DFT results

The reaction O-H* + MoO2Cl2 → O-MoO2Cl* + HCl (first ligand exchange) on Si(100)-(2×1) with OH-Si-Si-H dimers, all oriented the same way along the row (1.18 nm² cell) was studied in r2SCAN+rVV10, where its H-Cl distance at the transition state (a bond that the reaction forms) equals 1.42 Å, its Mo-O distance at the transition state (a bond that the reaction forms) equals 2.01 Å, its O-H distance at the transition state (a bond that the reaction breaks) equals 1.39 Å, its Mo-Cl distance at the transition state (a bond that the reaction breaks) equals 2.80 Å and its lower bound on the transition state's imaginary frequency equals 343 cm-1. The reaction O-MoCl4* + NH3 → O-MoCl3(NH2)* + HCl (co-reactant's ligand exchange; following O-H* + MoCl5 → O-MoCl4* + HCl; the grafted Mo is bonded to one O of the surface) on hydroxylated (101) surface of α-cristobalite SiO2, 4.9 OH nm⁻², all single silanols (1.63 nm² cell) was studied in r2SCAN+rVV10, where its H-Cl distance at the transition state (a bond that the reaction forms) equals 1.30 Å, its Mo-N distance at the transition state (a bond that the reaction forms) equals 1.93 Å, its N-H distance at the transition state (a bond that the reaction breaks) equals 2.12 Å, its Mo-Cl distance at the transition state (a bond that the reaction breaks) equals 4.51 Å and its lower bound on the transition state's imaginary frequency equals 64 cm-1.